Calculated properties

compound; system; theory; remark; result
amorphous Ga-Zn-O with Ga:Zn = 5:1; "O atom (of a hydroxyl; neighbours Ga at 1.89 Å (which has 4 O), Ga at 2.10 Å (6 O); H at 0.967 Å; 0.97 Å from the defect) at interstitial H (charge -1; as a hydroxyl; nearest metals Ga at 2.4 Å, Ga at 2.5 Å, Ga at 2.8 Å, Ga at 3.0 Å and Ga at 3.2 Å)"; r2SCAN ΔSCF; "a learned potential made the glass; metals trap two of the electrons; includes a lasting rearrangement of the glass; without the cell's charged background, about 0.2 eV higher per unit of positive charge"; O 1s XPS binding energy shift vs. the mean over O atoms in the defect-free film 0.70 eV
La-doped HfO₂/SiO₂ bilayer on the Si(001) substrate; "O atom (bonded to 2 Hf at 2.00 to 2.01 Å and 1 La at 2.32 Å; 4.9 Å from the defect's centre; 2.3 Å into the amorphous HfO2 from the SiO2/HfO2 interface nearest the channel's upper face) at an O vacancy with added H (charge +1; at the SiO2/HfO2 interface nearest the channel's upper face) in a stack"; PBEsol ΔSCF on HSE06 geometries; "atoms' shifts narrowly missed their lab check; one small model of the interface; includes a wider rearrangement of the stack; atoms move off their sites; includes this model's interface dipole"; "O 1s core-electron binding energy (CEBE) minus its mean inside the amorphous SiO₂ on the channel's top face without the defect -2.25 eV; initial-state (ground-state) contribution to the O 1s CLS vs. the mean line in defect-free amorphous SiO₂ on the upper face of the channel -0.98 eV; final-state contribution to the O 1s core-level shift, referenced to the mean line in the defect-free amorphous SiO₂ on the channel's upper face -1.27 eV"
amorphous Ga-Zn-O with Ga:Zn = 1:2; O atom (neighbours Zn at 1.91 Å (which has 4 O), Zn at 1.93 Å (4 O), Zn at 2.02 Å (4 O), Zn at 2.03 Å (4 O)), pristine, quenched model 7; HSE06 ΔSCF on r2SCAN geometries; "not checked against measurements; a learned potential made the glass"; O 1s XPS binding energy shift vs. the mean over O atoms in the defect-free film -0.47 eV
a-InGaZnO (In:Ga:Zn = 5:1:3); "O atom (neighbours Zn at 2.00 Å (which has 4 O), In at 2.11 Å (5 O), Zn at 2.15 Å (4 O), In at 2.22 Å (5 O); 3.76 Å from the defect) at an O vacancy holding one H (charge -1; as H on metal; the missing O was bonded to 2 In and 2 Zn; nearest metals In at 1.6 Å, In at 2.0 Å, Zn at 2.1 Å, Zn at 3.2 Å and Zn at 3.5 Å)"; LAK ΔSCF on r2SCAN geometries; "not checked against measurements; a learned potential made the glass; metals trap two of the electrons, and in HSE06 such forms are almost never as stable as charge +1; without the cell's charged background, about 0.2 eV higher per unit of positive charge"; O 1s XPS binding energy shift vs. the mean over O atoms in the defect-free film 0.25 eV
amorphous Ta₂O₅ with 4.7 OH groups/nm²; "O atom (in C3H8AlO2; bonded to H and Al) of the adsorbed product of the step O-AlMe(OiPr)* + H2O → O-Al(OH)(OiPr)* + CH4 (earlier: AlMe2(OiPr) monomer binds at O-H and loses Me as CH4), adsorbed at a surface density of 0.79 × 10¹⁴ per cm²"; r2SCAN ΔSCF on r2SCAN+rVV10 geometries; "not checked against measurements; one small patch, and a learned potential made the glass; the surface is metastable, as it has a lower form; the product may have lower forms"; "XPS chemical shift of O 1s vs. O bonded to 2 H in H₂O(g) -4.03 eV; initial-state O 1s chemical shift referenced to O bonded to 2 H atoms in the free H₂O molecule -1.42 eV; final-state relaxation contribution to the O 1s chemical shift from oxygen bonded to 2 hydrogen atoms in the free H₂O molecule -2.61 eV"
amorphous In-Ga-O with In:Ga = 1:2; "O atom (neighbours Ga at 1.80 Å (which has 4 O), Ga at 1.86 Å (5 O), In at 2.33 Å (6 O); 2.6 Å from the defect) at an O vacancy (charge 0; the missing O was bonded to 3 Ga; nearest metals Ga at 1.6 Å, Ga at 2.0 Å, Ga at 2.1 Å, In at 3.3 Å and Ga at 3.4 Å)"; HSE06 ΔSCF on r2SCAN geometries; "not checked against measurements; a learned potential made the glass; includes a lasting rearrangement of the glass"; O 1s XPS binding energy shift vs. the mean over O atoms in the defect-free film -0.33 eV
monoclinic ZrO₂(010) sandwiched between TiN(001) electrodes with an excess of 5.5 O atoms/nm²; "O atom (bonded to 1 Mg at 1.99 Å and 2 Zr at 2.00 to 2.05 Å; bonded to the added Mg; 4.2 Å into the monoclinic ZrO2(010) from the electrode's outer plane) at Mg on Zr's site (3.2 Å into the monoclinic ZrO2(010) from the electrode's outer plane) in a stack"; r2SCAN ΔSCF; "atoms' shifts narrowly missed their lab check; one small model of the interface; includes a wider rearrangement of the stack"; O 1s core-level shift relative to the same atom in the defect-free structure -0.16 eV
a-InGaZnO (In:Ga:Zn = 1:4:1); O atom (neighbours Ga at 1.82 Å (which has 4 O), Ga at 1.88 Å (5 O), Zn at 2.06 Å (5 O)), pristine, quenched model 8; LAK ΔSCF on r2SCAN geometries; "not checked against measurements; a learned potential made the glass"; O 1s XPS binding energy shift vs. the mean over O atoms in the defect-free film -0.25 eV
bare TiN(100); "O atom (bonded to C, and to Ti of the surface; one of 2 alike) of intact adsorbed RuCpEt(CO)2, coverage 0.86 per nm²"; r2SCAN ΔSCF on r2SCAN+rVV10 geometries; not checked against measurements; "core-level O 1s binding-energy shift (relative to O bonded to C in gaseous RuCpEt(CO)2, after adding the adsorbate-free surface's work function) -3.94 eV; initial-state part of the O 1s shift (relative to O bonded to C in gaseous RuCpEt(CO)2, after adding the adsorbate-free surface's work function) -1.48 eV; final-state (screening) part of the O 1s shift (relative to O bonded to C in gaseous RuCpEt(CO)2, after adding the adsorbate-free surface's work function) -2.46 eV"
amorphous In-Zn-O with In:Zn = 1:3; "O atom (neighbours Zn at 1.84 Å (which has 4 O), Zn at 1.84 Å (4 O), In at 2.11 Å (4 O); H at 2.26 Å; 2.26 Å from the defect) at an O vacancy with one H 4.1 Å away (charge -1; as H on metal; the missing O was bonded to 1 In and 3 Zn; the metals nearest to the vacant site are In at 1.4 Å, Zn at 1.8 Å, Zn at 2.1 Å, Zn at 2.7 Å and Zn at 3.3 Å)"; LAK ΔSCF on r2SCAN geometries; "not checked against measurements; a learned potential made the glass; it may ionize in a larger cell; metals trap two of the electrons, and in HSE06 such forms are almost never as stable as charge +1; without the cell's charged background, about 0.2 eV higher per unit of positive charge"; O 1s XPS binding energy shift vs. the mean over O atoms in the defect-free film -1.21 eV
amorphous In-Zn-O with In:Zn = 1:1; "O atom (of a hydroxyl; neighbours Zn at 2.03 Å (which has 4 O), In at 2.22 Å (6 O), In at 2.41 Å (5 O); H at 0.980 Å; 0.98 Å from the defect) at interstitial H (charge +1; as a hydroxyl; nearest metals In at 2.4 Å, Zn at 2.4 Å, In at 2.7 Å, Zn at 2.7 Å and In at 2.7 Å)"; HSE06 ΔSCF on r2SCAN geometries; "a learned potential made the glass; without the cell's charged background, about 0.2 eV higher per unit of positive charge"; O 1s XPS binding energy shift vs. the mean over O atoms in the defect-free film 1.61 eV
hydroxylated α-Al₂O₃(0001) surface with 15.3 bridging OH groups per nm²; "O atom (in Cl3HOW; bonded to H and W; accepting an H bond from O) of the adsorbed product of the step O-WCl4* + H2O → O-WCl3(OH)* + HCl (earlier: WCl5 binds at O-H and loses Cl as HCl), adsorbed at a surface density of 0.73 × 10¹⁴ per cm²"; PBEsol ΔSCF on r2SCAN+rVV10 geometries; "not checked against measurements; the product may have lower forms"; XPS chemical shift of O 1s vs. O bonded to 2 H in H₂O(g) -4.34 eV
amorphous Al2O3 between W(110) electrodes with 6.2 more O per nm²; "O atom (bonded to 2 Al at 1.77 to 1.87 Å and 1 W at 2.53 Å; bonded to the added W; 4.6 Å into the amorphous Al2O3 from the electrode's outer plane) at W on Al's site (2.4 Å into the amorphous Al2O3 from the electrode's outer plane) in a stack"; PBEsol ΔSCF on r2SCAN geometries; "atoms' shifts narrowly missed their lab check; one small model of the interface; the stack has a lower, rebuilt form; includes a wider rearrangement of the stack; the shift's zero is unsure by a few tenths of an eV"; "O 1s CLS vs. the mean BE 3–5.5 Å from the metal in defect-free a-Al₂O₃ -1.99 eV; O 1s binding energy shift due to initial-state effects, taking as reference the mean line 3 to 5.5 Å from the metal in the defect-free amorphous Al₂O₃ layer -1.35 eV; final-state component of the O 1s CLS vs. the mean line in defect-free a-Al₂O₃ at 3–5.5 Å from the metal -0.64 eV"
SiO₂/relaxed Si₀.₂₅Ge₀.₇₅(001); "O atom (bonded to 2 Si at 1.61 Å with an angle of 135°; 3.5 Å from the defect's centre; 2.2 Å into the amorphous SiO2 from the interface) at a Ge dangling bond (backed by two Ge and one Si) with added F (charge 0; 0.2 Å into the amorphous SiO2 from the interface) in a stack"; HSE06 ΔSCF; "atoms' shifts narrowly missed their lab check; one small model of the interface; the alloy is an ordered stand-in"; O 1s core-level shift relative to the same atom in the defect-free structure -0.11 eV
a-InGaZnO (In:Ga:Zn = 5:1:6); "O atom (neighbours Zn at 1.92 Å (which has 3 O), Zn at 1.94 Å (4 O), Zn at 2.00 Å (4 O), In at 2.10 Å (5 O); 3.43 Å from the defect) at interstitial H (charge -1; as H on metal; nearest metals Zn at 1.6 Å, Zn at 1.9 Å, In at 2.0 Å, Zn at 2.2 Å and In at 3.4 Å)"; r2SCAN ΔSCF; "not checked against measurements; a learned potential made the glass; usually not the lowest form at this charge; without the cell's charged background, about 0.2 eV higher per unit of positive charge"; O 1s XPS binding energy shift vs. the mean over O atoms in the defect-free film 0.83 eV
amorphous In-Ga-O with In:Ga = 2:1; "O atom (neighbours In at 2.10 Å (which has 5 O), In at 2.11 Å (6 O), In at 2.15 Å (6 O); 3.66 Å from the defect) at interstitial H (charge -1; as H on metal; nearest metals Ga at 1.7 Å, In at 1.9 Å, In at 2.9 Å, In at 3.2 Å and Ga at 3.6 Å)"; HSE06 ΔSCF on r2SCAN geometries; "not checked against measurements; a learned potential made the glass; usually not the lowest form at this charge; without the cell's charged background, about 0.2 eV higher per unit of positive charge"; O 1s XPS binding energy shift vs. the mean over O atoms in the defect-free film -0.31 eV